r2SCAN+rVV10 gives (cyclopentadienyl)tris(dimethylamido)hafnium adsorbed on a full inhibitor layer of octylphosphonic acid (bound by OctPO3H2 → PC8H18O3* + ½ H2; 5.7 per nm²) on Ru(0001) (clean surface) (simulation cell cross-section 1.57 nm²) a shortest distance from the molecule's H to an inhibitor's H of 2.16 Å, a height of the precursor's Hf above the undisturbed layer's top heavy atom of 3.5 Å and a net Bader charge of the adsorbed molecule of 0.01 e.
ωB97M-V//r2SCAN+rVV10 gives the reaction MoF6 → MoF5* + F* on GaN(0001) with 3/4 ML OH and 1/4 ML H<sub>2</sub>O on the top-layer Ga atoms (simulation cell cross-section 1.05 nm²) (remark: not checked against measurements; other bonds change too; the polar slab has an unscreened field; the slab has a lower form) a reaction energy (from the separated reactants to the adsorbed products, with the surface annealed) of -1.87 eV.